{"formula": "amorphous Al2O3 surface with OH at an areal density of 7.2 nm⁻²", "case": "surface Al atom (bonded to 5 O, and to O of the adsorbate; 1.9 Å below the adsorbate-free surface's top heavy atom) beside intact adsorbed MeSO3H, adsorption density 0.90 nm⁻²", "xc": "r2SCAN ΔSCF on r2SCAN+rVV10 geometries", "remark": "its lab check passed, but had no case like this; one small patch, and a learned potential made the glass; the surface is metastable, as it has a lower form; at best metastable, as a reacted form is lower", "Al 2p3/2 relative binding energy (substrate line set to zero) [eV]": 0.91, "initial-state part of BE(Al 2p3/2) − BE(substrate Al 2p3/2) [eV]": 0.80, "final-state relaxation term in BE(Al 2p3/2) − BE(substrate Al 2p3/2) [eV]": 0.11}